DFT results

formula  space group  method  distance to the next valence band [eV]
LaAgMgTe3  P21/m  r2SCAN+rVV10  0.01
HgZn2Te3  Cc  r2SCAN+rVV10  0.00
Al2LiRbCl8  R-3  r2SCAN+rVV10  0.00
GaZn2AgS4  I-42m  r2SCAN  0.00
lithium permanganate  Cmcm  r2SCAN  0.00
C5H10ClNO  P212121  r2SCAN+rVV10  0.00
Pb2Zn2KRb3  Pm  r2SCAN  0.45
La2H2I3Cl  P3m1  r2SCAN+rVV10  0.11
Cd2SbBr  I-42d  r2SCAN+rVV10  0.00
beta-calcium nitride  -  r2SCAN  0.03
PmK3Cl6  P21/c  r2SCAN+rVV10  0.00
BaGeSe3  C2/m  r2SCAN+rVV10  0.20
TbSm2Cs3Te6  C2/m  r2SCAN+rVV10  0.00
Al2SrGeO6  C2/c  r2SCAN  0.22
NbAg3Se2S2  Cmm2  r2SCAN+rVV10  0.00
PdZnF6  R-3  r2SCAN  0.20
HoSeO3F  P21/c  r2SCAN  0.00
ZrLaBaN3  P21/m  r2SCAN  0.04
2H-tungsten ditelluride  -  r2SCAN+rVV10  0.11
ErPbTlCl6  P-31c  r2SCAN+rVV10  0.00
ZnNa2O2  P21/c  r2SCAN  0.00
Nb9O21(PO4)  C2  r2SCAN  0.00
Pb2NaKCl6  R3  r2SCAN+rVV10  0.93
SrGeN2  Pbca  r2SCAN  0.00
Cs6Cl5F  C2/m  r2SCAN+rVV10  0.00
CsRb3Au4  R-3m  r2SCAN  1.67
K6Si2O7  P21/c  r2SCAN  0.00
monoclinic GeO2  P21/c  r2SCAN  0.00
RhLi3F6  R-3  r2SCAN  0.00
AgCs2AsI6  Fm-3m  r2SCAN+rVV10  0.42
Mg2ZrS4  Cmcm  r2SCAN  0.41
Na2SbO6H5  P-1  r2SCAN  0.01